DFT results

Compound; Symmetry; Case; Theory; Remark; Result; measured
L12 Fe3Al; -; -; PBEsol+SOC; -; "density of states N(E) averaged over approximately E_F ± 0.4 eV 0.712 states/eV per atom; highest spin moment of any atom 2.327 Bohr magnetons; maximum absolute m_orb over all atomic sites 0.061 Bohr magnetons"; Fe3Al (bcc, CsCl superlattice): ordered moment 2.14 μB (for Fe, Fe II site)
trigonal Bi4 Ge1 Te7; P-3m1; -; rVV10; -; theoretical minimum direct band gap 0.388 eV; band gap 0.21 eV (electrical resistivity)
rocksalt SrSe; -; -; GGA-PBEsol; without LO-TO splitting; highest Γ-point phonon frequency 137 cm-1; zone-centre TO phonon 141 cm⁻¹
zinc-blende SiGe; F-43m; +2.25% uniaxial strain along [110]; GFN1-xTB (tight binding); -; lowest ω_opt(Γ) (< 0 if imaginary) 319.1 cm-1; -